We ran GGA-PBEsol on a (100)-oriented surface of Ca2Hf3O8 (C2/m) (5.2 Å thick film) and found that its E_vac − E_VBM is 4.33 eV.

We ran LDA on a (010)-oriented surface of NpPt (Cmcm) (20.6 Å thick film) and found that its surface energy γ is 1.40 J/m^2.

We ran GGA-PBEsol on Mg4ZrTi3O12 (P-1) and found that its v_t (polycrystal) is 4.905 km s⁻¹ and its θ_D from the mean sound velocity is 749.4 K.

When a neutral missing Nb atom (V_Nb) (site 3 of 3) in Nb3CN2 (P-6m2) (48 atoms per supercell, pure elements as reference) is calculated with HSE (remark: doubtful: it includes the strain energy of another functional's geometry), the E_form is 4.51 eV.

We ran GGA-PBEsol on In6AlN7 (R3m) and found that its stiffness matrix element C33 is 270.2 GPa, its stiffness matrix element C44 is 47.57 GPa, its isotropic Poisson ratio (VRH) is 0.326 and its estimated Vickers hardness (empirical correlation) is 8.430 GPa.

We ran optPBE-vdW on a (10-10)-oriented surface of MgScPd4Ga2 (R-3m) (3.8 Å thick film) and found that its electron work function is 3.89 eV.

When Si4PN3 (C2/m) is calculated with r²SCAN0, the theoretical E_g is 1.61 eV.

We ran GGA-PBEsol on a neutral missing Ga atom (V_Ga) (site 3 of 3) in Ga3BAs4 (P1) (32 atoms per supercell, pure elements as reference) and found that its E_form is 2.49 eV.